Simulation summary

Q: What does HSE06 give for a Nd monovacancy in I3NdO9 (space group #14) (remark: 4f levels left out)?
A: The (+/3-) charge transition level above the VBM is 1.97 eV and the (+/3-) charge transition level below the CBM is 2.94 eV.

Task: estimate the r2SCAN with HSE06 band edges result for a Tl dopant on a Pb site in F2O4Pb2S (space group #15).
Answer: 300 K emission peak width (FWHM) for capture of a CBM electron by the 0 charge state 0.73 eV

Q: What does r2SCAN+rVV10 with HSE06 band edges give for a Rb-on-Pr antisite defect in P4Pr3Rb3S16 (space group #2) (Wyckoff position 2i (0.26, 0.72, 0.26), at the chemical potential limit that most favours the defect)?
A: The charge-state 0 formation energy (E_F at the VB maximum) is 2.31 eV, the charge-state -1 formation energy (E_F at the VB maximum) is 2.62 eV and the charge-state -2 formation energy (E_F at the VB maximum) is 3.89 eV.

Q: What does HSE06 give for the Lu-Al pair (Lu_Hf–Al_Hf) in m-HfO2?
A: The metastable (-/2-) charge transition level above the VBM is 1.23 eV and the metastable (-/2-) charge transition level below the CBM is 4.46 eV.

Task: estimate the r2SCAN result for the (101) surface plane of KNaNbO5Pr (space group #129) (terminated by Na over 2 O, from the bulk band edges) (remark: 4f levels left out).
Answer: electron affinity (EA) 0.7 eV

Q: What does r2SCAN+rVV10 give for the (103) surface of Sr4As2O (space group I4/mmm) (ending in half a plane of Sr over As)?
A: The energy separation of unfilled surface states below the conduction-band bottom is 0.71 eV and the mean of the two principal surface stresses (tension positive) is 0.1 N/m.

Q: What does r2SCAN with HSE06 band edges give for interstitial Ga in Ca5Ga6O14 (space group #36) (remark: further charges may be stable)?
A: The (3+/+) charge transition level above the VBM is 2.88 eV and the (3+/+) charge transition level below the CBM is 2.03 eV.

Task: estimate the HSE06 result for the (100) surface plane of AsBr3Ca3 (space group #221) (terminated by Ca2AsBr over CaBr2, from the bulk band edges).
Answer: electron affinity (EA) 2.1 eV

Task: estimate the r2SCAN result for the (100) surface of triclinic CuWO4 (space group P-1) (ending in half a plane of Cu over 2 O, 2 O, W, W, 2 O, 2 O and 2 Cu, from the bulk band edges).
Answer: IP 6.8 eV

Task: estimate the r2SCAN result for the (111) surface plane of InPd2Y (space group #225) (terminated by In over Pd and, on the other side, terminated by Pd over Y).
Answer: averaged surface energy E_surf 1.37 J m-2 and mean surface stress (f_xx + f_yy)/2 (tension positive) 0.6 N/m

Task: estimate the r2SCAN result for the (211) surface plane of Al2La5Ru3 (space group #199) (terminated by 2 La over La).
Answer: work function φ 2.7 eV

Q: What does r2SCAN with HSE06 band edges give for a Zn monovacancy in Ba3N2OZn (space group #123)?
A: The (4+/3+) charge transition level above the VBM is 0.13 eV, the (4+/3+) charge transition level below the CBM is 1.16 eV, the (3+/2+) charge transition level above the VBM is 0.47 eV and the (3+/2+) charge transition level below the CBM is 0.82 eV.

Q: What does HSE06 give for the Sn-Li pair (Sn_Ga–Li_Ga) in wurtzite GaN (space group #186)?
A: The (+/0) charge transition level above the VBM is 0.27 eV, the donor ionization energy (+/0) is 2.93 eV, the acceptor ionization energy (0/-) is 0.81 eV and the (0/-) charge transition level below the CBM is 2.38 eV.

Q: What does r2SCAN give for the (010) surface plane of CoIrZn6 (space group #25) (terminated by 1.5 Zn (out of 2 Zn) over IrZn)?
A: The work function φ is 3.9 eV.

Task: estimate the r2SCAN+rVV10 result for the (001) surface plane of PTe5Y5 (space group #12) (terminated by half a layer of Te over Te and Y).
Answer: Δz of surface Te (positive away from the slab center) 0.07 Å

Task: estimate the HSE06 result for the (110) surface of brownmillerite Sr2In2O5 (space group Ima2) (ending in half a plane of In over O, from the bulk band edges).
Answer: IP 4.3 eV

Task: estimate the r2SCAN result for La4O22Si4V5 (space group #12).
Answer: formation energy per atom -3.2 eV/atom

Task: estimate the DD-RSH-CAM result for Be on Ge's site in BeGeN2 (space group I-42d).
Answer: (4+/3+) charge transition level above the VBM 0.10 eV, (4+/3+) charge transition level below the CBM 5.03 eV, (3+/2+) charge transition level above the VBM 0.41 eV, (3+/2+) charge transition level below the CBM 4.72 eV, (2+/-) charge transition level above the VBM 1.03 eV and (2+/-) charge transition level below the CBM 4.10 eV

Q: What does HSE06 give for the (001) surface plane of AgIrO6Sr2 (space group #2) (terminated by Sr2O2 over O and AgIrO2, from the bulk band edges)?
A: The electron affinity (EA) is 2.8 eV.

Task: estimate the r2SCAN result for a neutral Ba monovacancy in B4Ba2O11Sc2 (space group #15) (Ba-rich).
Answer: E_f 10.2 eV

Q: What does r2SCAN give for the (01-11) surface of CaCu2F9 (space group P321) (ending in half a plane of F over F and 3 F, from the bulk band edges) (remark: The work function lies outside the usual range, so it may be wrong; The electron affinity lies outside the usual range, so it may be wrong)?
A: The electron affinity (EA) is 9.1 eV.

Task: estimate the r2SCAN result for the (100) surface plane of Ca2O2Sb2Se3 (space group #12) (terminated by half a layer of Se over Ca, from the bulk band edges).
Answer: IP 4.1 eV

Task: estimate the r2SCAN result for the (0001) surface plane of hexagonal Ni2Si (terminated by half a layer of Ni over NiSi).
Answer: work function φ 4.5 eV
In experiments on Ni2Si (Pnma), the work function is 4.79 eV (polycrystal).

Task: estimate the HSE06 result for the (001) surface of Ca2MnO4 (space group I41/acd) (ending in O over Ca, from the bulk band edges).
Answer: electron affinity (EA) 2.4 eV